Simulation summary

Q: What does r2SCAN molecular dynamics give for one impact of a neutral 5 eV Cl atom on pristine Cu(111) (0° incidence along the surface normal, b = 0.71 Å and b = 1.90 Å for two top-layer Cu atoms, T_s = 0 K, when the projectile feels the largest force) (remark: one trajectory, not a mean)?
A: The force acting on the projectile is 24.7 eV/Å, the distance from the impinging particle to its closest copper neighbor is 1.60 angstrom and the instantaneous penetration depth of the projectile from the topmost host atom (negative above it) is -1.36 angstrom.

Task: estimate the r2SCAN molecular dynamics result for one impact of a neutral 15 eV Ar atom on reconstructed β-Si₃N₄(0001) surface, free of adsorbates (incident along the normal, aimed at a point 0.1 Å from the highest Si atom, on a line that passes 0.10 Å from Si 0.6 Å below the top and 1.66 Å from N at the top, slab at 0 K, at the moment of the greatest force on the projectile) (remark: one trajectory, not a mean).
Answer: force acting on the projectile 28.8 eV/Å, distance from the impinging particle to its closest silicon neighbor 1.62 angstrom, instantaneous penetration depth of the projectile from the topmost host atom (negative above it) -0.89 angstrom and projectile KE 3.75 eV